{"formula": "single Rh atom on suspended graphene with a hexavacancy (one C6 ring missing) whose 6 rim atoms are each saturated with one H", "xc": "rev-vdW-DF2 on r2SCAN+rVV10 geometries", "remark": "not checked against measurements", "Eb for penetration through the sheet, from the landing site [eV]": 0.84}
{"formula": "Cr adatom on free-standing 1L 1H-WS2 with a V_W + 3V_S defect complex of adjacent sites, cut from the upper face", "xc": "HSE06+rVV10 on r2SCAN+rVV10 geometries", "remark": "not checked against measurements; leaving the opening costs more", "through-sheet diffusion barrier from above, starting at the landing site [eV]": 0.13, "bottom-to-top penetration barrier (Eb) from the as-landed adsorbed state [eV]": 0.06}
{"formula": "one W adatom on free-standing monolayer 1H-MoS2 with a 21.8° pentagon/heptagon tilt grain boundary (Mo-Mo bonded)", "xc": "r2SCAN+rVV10", "remark": "not checked against measurements; a trap on the path costs more to leave; leaving the opening costs more", "Eb for penetration through the sheet, from the landing site [eV]": 0.45}
{"formula": "Zn single atom + V_S(top) + V_S(bottom), nearest pair, in free-standing 1T-SnS2 monolayer", "xc": "rev-vdW-DF2 on r2SCAN+rVV10 geometries", "remark": "not checked against measurements", "Eb for penetration through the sheet, from the landing site [eV]": 0.69}
{"formula": "one K adatom on unsupported graphene with a tri-vacancy", "xc": "rev-vdW-DF2 on r2SCAN+rVV10 geometries", "remark": "not checked against measurements", "Eb for penetration through the sheet, from the landing site [eV]": 4.33}
{"formula": "Ga (single atom) / pristine free-standing graphene", "xc": "RPBE on r2SCAN+rVV10 geometries", "remark": "not checked against measurements", "Eb for penetration through the sheet, from the landing site [eV]": 9.40}
{"formula": "one Na atom on defect-free freestanding single-layer InSe", "xc": "rev-vdW-DF2 on r2SCAN+rVV10 geometries", "remark": "not checked against measurements", "Eb for penetration through the sheet, from the landing site [eV]": 2.28}
{"formula": "one Hf atom on a free-standing trigonal-prismatic (1H) WS2 monolayer with two adjacent S top-bottom pairs missing", "xc": "RPBE on r2SCAN+rVV10 geometries", "remark": "not checked against measurements; leaving the opening costs more", "Eb for penetration through the sheet, from the landing site [eV]": 3.57}
{"formula": "Bi single atom + V_S(top) in free-standing GaS monolayer", "xc": "rev-vdW-DF2 on r2SCAN+rVV10 geometries", "remark": "not checked against measurements; may not be converged", "through-sheet diffusion barrier from above, starting at the landing site [eV]": 3.63, "bottom-to-top penetration barrier (Eb) from the as-landed adsorbed state [eV]": 1.43}
{"formula": "single Li atom on freestanding 1H-WSe2 monolayer with an Se divacancy formed by removing the top and bottom Se atoms of one column", "xc": "RPBE on r2SCAN+rVV10 geometries", "remark": "not checked against measurements; the path crosses beside the opening", "Eb for penetration through the sheet, from the landing site [eV]": 3.47}
{"formula": "one Ir adatom on free-standing monolayer 1H-MoS2 with a 21.8° pentagon/heptagon tilt grain boundary (S-S bonded)", "xc": "r2SCAN+rVV10", "remark": "not checked against measurements; the path didn't fully converge; a trap on the path costs more to leave; assumes that the spin changes freely; leaving the opening costs more", "Eb for penetration through the sheet, from the landing site [eV]": 0.81}
{"formula": "one Ni atom on a substrate-free 1H-WSe2 single layer with an isolated Se vacancy in the upper atomic plane of Se", "xc": "r2SCAN+rVV10", "remark": "not checked against measurements; the path crosses beside the opening", "through-sheet diffusion barrier from above, starting at the landing site [eV]": 2.89, "bottom-to-top penetration barrier (Eb) from the as-landed adsorbed state [eV]": 1.16}